First-principles data

ωB97M-V/C-PCM//B3LYP-D4 predicts that Si–N bond cleavage in Si(NH2)2(OH)-NHSiH3 (a silicon nitride cluster model) by HF2⁻ with NH4⁺ in aqueous solution (3 additional explicit water molecules, 1 M preassociated etchant, associative pathway) (remark: this method missed its lab check) has a free energy of adduct intermediate IM3 with respect to the isolated reactants at 25 °C of -42.5 kJ mol⁻¹, a Gibbs free energy change at 25 °C from the separated reactants to transition state 4 (H-transfer step) of -13.0 kJ mol⁻¹, a Gibbs free energy of the fourth intermediate (adduct) relative to the separated reactants at 25 °C of -14.4 kJ mol⁻¹, a relative Gibbs energy of TS5 (H transfer, 25 °C, separated reactants = 0) of -2.0 kJ mol⁻¹, a relative free energy ΔG of the adduct IM5 at 25 °C (separated reactants taken as zero) of -4.5 kJ mol⁻¹ and a ΔG(isolated reactants → TS6) at 25 °C with the Si-N bond breaking in TS6 of 1.8 kJ mol⁻¹.